amorphous indium-gallium oxide (1:5 In:Ga), O atom (neighbours Ga at 1.81 Å (which has 4 O), Ga at 1.84 Å (4 O), Ga at 2.04 Å (3 O); 2.94 Å from the defect) at an O vacancy (charge 0; the missing O was bonded to 4 Ga; nearest metals Ga at 1.5 Å, Ga at 2.0 Å, Ga at 2.3 Å, Ga at 2.4 Å and Ga at 3.3 Å), broadened by 1 eV, energy scale aligned to the experimental peak of ZnO by r2SCAN with half a core hole (remark: such values missed their lab check; a learned potential made the glass) -> rising-edge energy at 0.25 Mb in the O K-edge absorption spectrum 532.38 eV, O K-edge XAS centroid (528–548 eV) 539.01 eV, E_peak (O K-edge XAS, peak 1 of 3) 535.8 eV, energy of the 2nd of 3 maxima in the oxygen K-edge X-ray absorption spectrum 538.6 eV, energy of the 3rd of 3 peaks in the O K-edge XAS spectrum 546.0 eV
amorphous indium-gallium oxide (2:1 In:Ga), O atom (neighbours In at 2.05 Å (which has 5 O), In at 2.06 Å (5 O), In at 2.16 Å (6 O); 2.6 Å from the defect) at an O vacancy (charge +2; the missing O was bonded to 4 In; nearest metals In at 2.3 Å, In at 2.4 Å, In at 2.5 Å, In at 2.8 Å and In at 3.0 Å), broadened by 1 eV, energy scale aligned to the experimental peak of ZnO by LAK with a full core hole on r2SCAN geometries (remark: such values missed their lab check; a learned potential made the glass) -> rising-edge energy at 0.25 Mb in the O K-edge absorption spectrum 531.09 eV, O K-edge XAS centroid (528–548 eV) 538.38 eV, E_peak (O K-edge XAS, peak 1 of 4) 532.1 eV, energy of the 2nd of 4 maxima in the oxygen K-edge X-ray absorption spectrum 536.2 eV, energy of the 3rd of 4 peaks in the O K-edge XAS spectrum 538.1 eV, O K-edge XANES peak energy (peak 4 of 4) 545.1 eV